First-principles data

* amorphous SiO2 surface model (OH coverage = 4.1 nm⁻²), band of the bend of OH bonded to Si (mixed with the motion of the slab's own bonds; the lower in wavenumber of 2 such; one mode per cell) at the reacting site before the step O-H* + SiHCl3 → O-SiHCl2* + HCl, 1.5 nm² cell: rev-vdW-DF2 (remark: such values missed their lab check in r2SCAN+rVV10; one small patch, and a learned potential made the glass; less sure, as it couples to atoms that were held) wave number (harmonic) 817 1/cm
* adsorbate-free Ru(0001), band of the C-H stretch of CH3 bonded to Si (the lower in wavenumber of 2 such; one mode per cell) at the reacting site after the step SiMe3* → SiMe2* + Me* (earlier: SiMe3(NMe2) dissociates at its bond to NMe2), 1.0 nm² cell: r2SCAN+rVV10 (remark: such values missed their lab check in r2SCAN+rVV10; the product may have lower forms) wave number (harmonic) 2758 1/cm, anharmonic wavenumber estimated from a Morse potential 2626 1/cm, harmonic frequency ω of the deuterated analog (D for H) 2009 1/cm
* H–Ge(100)(2×1) with one Ge–H bond per dimer atom, band of the rock of CH3 bonded to C (mixed with the skeletal bend at N bonded to two C and Hf; skeletal bend at Hf bonded to Ge and three N; the 3rd highest in wavenumber of 3 such; 2 modes per cell) at the reacting site after the step Ge-H* + Hf(NEtMe)4 → Ge-Hf(NEtMe)3* + HNEtMe, 1.3 nm² cell: r2SCAN+rVV10 (remark: the product may have lower forms) ω_harm (intensity-weighted mean) 449 1/cm, harmonic frequency ω of the deuterated analog (D for H) 396 1/cm
* adsorbate-free Al(111), band of the C-C stretch of CH bonded to two C (the 2nd highest in wavenumber of 4 such; 2 modes per cell) at the reacting site after the step RuCp2 → Ru(C5H5)* + C5H5*, 1.1 nm² cell: r2SCAN+rVV10 (remark: such values missed their lab check in r2SCAN+rVV10; the product may have lower forms) ω_harm (intensity-weighted mean) 1370 1/cm, harmonic frequency ω of the deuterated analog (D for H) 1326 1/cm